First-principles data

We ran r²SCAN on neutral Cu at an interstitial site in HfSn3O8 [P2] (supercell size: 24 atoms) and found that its maximum change in position of a host atom is 0.181 Å.

We ran r²SCAN on neutral interstitial Ge in Mo2Ge3 [C2/m] (supercell size: 30 atoms) and found that its maximum change in position of a host atom is 0.594 Å.

When a neutral Co vacancy (12-fold site) in Co9B2Si4 [I-42m] (supercell size: 30 atoms) is calculated with r²SCAN, the maximum change in position of a host atom is 0.198 Å.

When neutral H at an interstitial site in MnTi2O4 [I41/amd] (supercell size: 28 atoms) is calculated with PBEsol, the maximum change in position of a host atom is 0.237 Å.

We ran PBEsol on a neutral S interstitial in Sn3Ge3STe5 [P1] (24-atom cell) and found that its maximum change in position of a host atom is 1.075 Å.

When neutral Ar at an interstitial site in HfTiI6 [P-31m] (supercell size: 24 atoms) is calculated with r2SCAN+rVV10, the maximum change in position of a host atom is 0.357 Å.

When neutral B at an interstitial site in Y3AsS2 [Immm] (supercell size: 30 atoms) is calculated with r²SCAN, the maximum change in position of a host atom is 0.247 Å.

We ran r²SCAN on a neutral N interstitial in W8Mo [I4/mmm] (27-atom cell) and found that its maximum change in position of a host atom is 0.318 Å.

When a neutral O interstitial in Ba2TiRuO6 [I4/mmm] (30-atom cell) is calculated with r²SCAN, the maximum change in position of a host atom is 0.479 Å.

When a neutral Ar interstitial in Sr2Ta5O9 [P4/mmm] (32-atom cell) is calculated with r²SCAN, the maximum change in position of a host atom is 0.785 Å.

When a neutral Ga interstitial in Ga4NP2As [P3m1] (32-atom cell) is calculated with r²SCAN (remark: doubtful: a reported test of magnetic order or of stability may not show what is said of it), the maximum change in position of a host atom is 1.295 Å.

We ran PBEsol on neutral N at an interstitial site in CaAu6Zn6 [P6/mmm] (supercell size: 39 atoms) and found that its maximum change in position of a host atom is 0.745 Å.